Simulation summary

Formula  Space group  Theory  Bulk modulus B0 [GPa]
Sc4Pd5Ag  P4/mmm  PET-OMat-S (machine-learned potential)  111